Simulation summary

## rutile TiO2 [P42/mnm, tetragonal]
vdW-DF results
remark: doubtful
effective mass of electrons: 0.91 m_e
experimental value: TiO2 (anatase, I41/amd): electron mass 1 m_e (single crystal)

## ordered AlAs0.5Sb0.5 [P-4m2, tetragonal]
SCAN results
effective mass of electrons: 0.18 m_e

## Ga4Al2P3As3 [P-4m2, tetragonal]
LDA results
effective mass of electrons: 0.32 m_e

## LaLuAl2O6 [I-42m, tetragonal], (001) in-plane biaxial strain of -2%
PBE+D4 results
effective mass of electrons: 0.64 m_e

## Ti3PtS8 [R-3m, rhombohedral]
GLLB-SC results
effective mass of electrons: 0.41 m_e

## ordered Ge0.5Si0.5O2 [I41md, tetragonal]
PBEsol results
effective mass of electrons: 0.34 m_e

## CsAu3O2 [P-3m1], -0.75% biaxial strain in the (10-10) plane
vdW-DF-cx results
remark: doubtful: it relaxed to a cell whose proportions differ from the given one's by over 8%
effective mass of electrons: 0.67 m_e

## β-Ga2Se3 [Cc, monoclinic]
PBE results
effective mass of electrons: 0.14 m_e

## trigonal YOF
PBEsol results
effective mass of electrons: 1.32 m_e

## Be2GaN2Cl [P-6m2, hexagonal]
PBEsol results
effective mass of electrons: 0.65 m_e

## ordered Ga0.75Al0.25As0.75Sb0.25 [Amm2, orthorhombic]
r2SCAN results
effective mass of electrons: 0.10 m_e

## Y2O3 [R-3c, rhombohedral], (0001)-plane biaxial strain: +1.5%, cell clamped out of plane
PBEsol results
effective mass of electrons: 0.47 m_e

## MgCdTe2 [R3m], +0.75% biaxial strain in the (0001) plane
PBEsol results
effective mass of electrons: 0.10 m_e

## GeSi7C8 [R3m], +0.8% biaxial strain in the (0001) plane
PBE results
effective mass of electrons: 0.45 m_e

## ordered PbZr0.5Ti0.5O3 [I4mm, tetragonal]
PBEsol results
remark: doubtful
effective mass of electrons: 0.82 m_e

## ordered SnS0.5Se0.5, 2D slab
PW91 results
effective mass of electrons: 0.19 m_e

## spinel Y2CdS4 [Fd-3m], -3% biaxial strain in the (001) plane
LDA results
effective mass of electrons: 0.20 m_e

## In3Al2BN6 [Cm, monoclinic]
optB88-vdW results
effective mass of electrons: 0.18 m_e

## ordered In0.2Sc0.8N [R-3m, rhombohedral]
PBEsol results
effective mass of electrons: 0.36 m_e

## Zn3InScO6 [R3m], +3% uniaxial strain along [11-20], other dimensions held
PBEsol results
effective mass of electrons: 0.25 m_e

## BaSrTi2O6 [Cm]
optB86b-vdW results
effective mass of electrons: 0.78 m_e

## paraelectric LiNbO3 [R-3c], at 8 GPa
PBEsol results
effective mass of electrons: 0.59 m_e

## ordered InSe0.25S0.75 [Pm, monoclinic]
MS2 results
remark: doubtful: the k-points may have missed a band edge, or a crossing of bands
effective mass of electrons: 0.34 m_e

## fluorite-type SrF2
r²SCAN+D3(BJ) results
effective mass of electrons: 0.53 m_e